Simulation summary

BaSrTiSnO6 [P4mm] (1 + 1 superlattice) was studied in SevenNet-l3i5 (machine-learned potential), where its formation enthalpy equals -2.6 eV atom⁻¹.